Computed values

According to GGA-PBE, FeCoB2 in Amm2, No. 38 (-1% uniaxial strain along [100]) has a cell volume per atom of 7.9 Å³ per atom.

At the MACE-MPA-0 (machine-learned potential) level, FeCr2S2Se2 in C2/m, No. 12 (+0.8% biaxial strain in the (001) plane) shows an energy relative to the unstrained structure of 0.654 meV atom⁻¹ and an average in-plane stress (σxx + σyy)/2 (tensile > 0) of 0.745 GPa.